DFT results

compound & symmetry & method & remark & energy of mixing from SrPdZnGa and SrAgZnGa in the R3m structure [meV/atom] \\
\hline
Ag1 Ga3 Pd2 Sr3 Zn3 & Cm, #8 & vdW-DF2 & doubtful & 3.376 \\